DFT results

r2SCAN+D3(BJ) predicts that the Nb_Hf defect (site 1 of 2) in Hf₄TaSe₁₀ in P-1, #2 (substituted fraction x = 1/8) has a D(E) averaged from about 0.4 eV below to about 0.4 eV above EF of 0.318 states/eV per atom. r2SCAN predicts that the (11-20) surface of MgCdZn2Te4 in P3m1 (8.8 Å film) has a CBM depth below vacuum of 3.26 eV. MACE-MPA-0 (machine-learned potential) gives CaNi₂Ga in P6₃/mmc, #194 an E_f of -0.39 eV/atom. SevenNet-l3i5 (machine-learned potential) predicts that the (10-10) facet of Y₂FeCo₃ in P6₃/mmc, #194 (13.2-Å-thick slab) has a surface energy σ of 1.03 J/m². r2SCAN+D3(BJ) predicts that the V_Zn⁰ defect (site 4 of 8) in Zn₈S₃Se₃Te₂ in P3m1, #156 (48-site supercell) has a calculated largest energy gap near the Fermi level of 0.998 eV and a calculated energy gap between occupied and unoccupied states of 0.000 eV. HSE06 predicts that the Hg_Ga defect in Ta₂Fe₃Ga in P6₃/mmc, #194 (substituted fraction x = 1/6) (remark: doubtful: it includes the strain energy of another functional's geometry) has a ΔE_sub of 2.14 eV. OFR2 gives Pd₂AuZn₃ in P4/mmm, #123 (remark: doubtful: it includes the strain energy of another functional's geometry) an E_f of -0.43 eV/atom. r2SCAN+SOC gives the (100) facet of LaSnSe in I4/mmm, #139 (8.4-Å-thick slab) a work function φ of 4.42 eV. HSE06 predicts that the (100) facet of MoRu₂Ni in Imm2, #44 (5.4-Å-thick slab) has a work function φ of 4.40 eV. PBEsol gives the (110) facet of TiRuRhAl in F-43m, #216 (6.4-Å-thick slab) a surface energy σ of 2.65 J/m². HSE06 predicts that Rb₂PuCl₆ in P-3m1, #164 has a net magnetic moment μ of 0.44 μB per atom. LDA predicts that CsUHfTe₅ in Pmma, #51 has a net magnetic moment μ of 0.22 μB per atom. HSE06+D3 gives Ga2TeS in C2/m a calculated band gap Eg of 1.43 eV. r2SCAN gives the (100) facet of WRhNi₆ in I4/mmm, #139 (7.3-Å-thick slab) a D(E) averaged from about 0.2 eV below to about 0.2 eV above EF of 1.048 states/eV per atom, a spin polarization near EF of -38.14 % and a maximum site-projected spin moment of 0.575 μB. HSE06 gives the (100) surface of AgSnBi in I4mm (8.4 Å film) a calculated band gap Eg of 0.00 eV. HSE06 gives the Sb_S defect (site 1 of 3) in BeLa₃LuS₇ in P6₃, #173 (substituted fraction x = 1/14) a calculated largest energy gap near the Fermi level of 0.979 eV, a calculated energy gap between occupied and unoccupied states of 0.000 eV, a total magnetic moment per cell of 1 μB and a maximum site-projected spin moment of 0.471 μB.